Formula & Symmetry & System & Method & Volume [Å³/atom] \\
\hline
Mo3Ir & Pm-3n & +1.2% biaxial strain in the (001) plane & MACE-MPA-0 (machine-learned potential) & 15.4 \\
ordered Sn$_{0.2}$Si$_{0.8}$ & Cm & biaxially strained by +1% in the (010) plane & GFN1-xTB (tight binding) & 23.9 \\